cubic Cu3N, -1.2% strain applied along the [001] axis by PET-MAD-S 1.6 (machine-learned potential) -> strain energy 1.648 meV/atom, applied uniaxial stress (σ > 0 for tension) -3.321 GPa
body-centered tetragonal In, +1.2% isotropic strain within the (001) plane by PET-MAD-S 1.6 (machine-learned potential) -> strain energy 0.679 meV/atom, mean biaxial stress (tension positive) 0.328 GPa
ordered HfSn0.5Si0.5O4 in #119, -2% isotropic strain within the (100) plane by SevenNet-l3i5 (machine-learned potential) -> strain energy 13.96 meV/atom, mean biaxial stress (tension positive) -9.472 GPa
FePdNi6 in P4/mmm, +4.5% biaxial strain in the (001) plane by PET-OMat-S (machine-learned potential) -> strain energy 27.05 meV/atom, mean biaxial stress (tension positive) 7.258 GPa
ordered Hg0.5Cd0.5Se in #156, sheared by +1.5% between the [1-100] and [0001] axes by Stillinger-Weber (force field) -> strain energy 0.439 meV/atom, τ 0.333 GPa
BiHf2KO6 in #25, +3% strain applied along the [010] axis by SevenNet-0 (machine-learned potential) -> strain energy 6.398 meV/atom, applied uniaxial stress (σ > 0 for tension) 4.645 GPa
FeO3V in #161, ε_biax = +3% in the (0001) plane, all other strains zero by r²SCAN (remark: doubtful) -> strain energy 25.79 meV/atom
PtZrSSe3, sheet, +1.5% biaxial strain in its plane by PBEsol -> strain energy 4.280 meV/atom, mean normal membrane stress (tension positive) 1.242 N/m
Ba3O9Ti2Zr in #25, +3.6% isotropic strain within the (001) plane by SevenNet-0 (machine-learned potential) -> strain energy 29.27 meV/atom, mean biaxial stress (tension positive) 8.799 GPa
Co3FeNi3Pt in #99, ε_biax = -1.5% in the (001) plane, all other strains zero by EAM (force field) -> strain energy 6.358 meV/atom, mean biaxial stress (tension positive) -6.219 GPa
AlIn5PSb5 in #8, +1% strain applied along the [100] axis by LDA -> strain energy 0.455 meV/atom, applied uniaxial stress (σ > 0 for tension) 0.482 GPa
low cristobalite (O2Si), -2% strain applied along the [110] axis by BKS (force field) -> strain energy 0.978 meV/atom, applied uniaxial stress (σ > 0 for tension) -1.172 GPa